[SOGGA] rhombohedral KAlS2 (potassium aluminum sulfide) (space group R-3m, No. 166) (remark: without LO-TO splitting): top zone-centre optical mode = 426 cm⁻¹
[DFT-HSE06] Rh2PdZn3 (space group P4/mmm) (remark: without LO-TO splitting): top zone-centre optical mode = 222 cm⁻¹
[DFT-PBEsol] tetragonal CaAl2Te4 (calcium aluminum telluride) (space group P4/nbm, No. 125), +0.5% equibiaxial strain in (001) (remark: without LO-TO splitting): top zone-centre optical mode = 362 cm⁻¹
[PET-OMat-S (machine-learned potential)] tetragonal Ta-Rh-Co compound Ta2RhCo (space group P4/mmm, No. 123) (remark: without LO-TO splitting): top zone-centre optical mode = 184 cm⁻¹
[MACE-MPA-0 (machine-learned potential)] cubic MnBa2TeO6 (space group Fm-3m, No. 225), ε_biax = +1.5% in the (001) plane, all other strains zero (remark: not the ground state; without LO-TO splitting): top zone-centre optical mode = 643 cm⁻¹
[DFT-HSE06] rhombohedral Cd5SSe3Te (space group R3m, No. 160) (remark: without LO-TO splitting): top zone-centre optical mode = 276 cm⁻¹
[PET-OMAD-S (machine-learned potential)] tetragonal CaAlAs (calcium aluminum arsenide) (space group I4/mmm, No. 139) (remark: without LO-TO splitting): top zone-centre optical mode = 281 cm⁻¹
[DFT-PBEsol] L12 PtNi3 (space group Pm-3m), +1% biaxial strain in the (110) plane (remark: without LO-TO splitting): top zone-centre optical mode = 263 cm⁻¹
[DFT-r2SCAN] cubic Ba2ZrSnO6 (barium zirconium tin oxide) (space group Fm-3m, No. 225) (remark: without LO-TO splitting): top zone-centre optical mode = 776 cm⁻¹
[rVV10] trigonal ZrAs2O6F2 (space group P-3m1, No. 164), 8 GPa (remark: without LO-TO splitting): top zone-centre optical mode = 985 cm⁻¹
[DFT-PBEsol] tetragonal AuGaTe2 (gold gallium telluride) (space group I-42d, No. 122), uniaxial strain ε = +2.4% along [110] (remark: without LO-TO splitting): top zone-centre optical mode = 195 cm⁻¹
[DFT-PBEsol] orthorhombic Sc-Cd-Ga-Al compound ScCdGaAl (space group Pmmm, No. 47), at the lattice parameters of ScZnGaAl (remark: without LO-TO splitting): top zone-centre optical mode = 336 cm⁻¹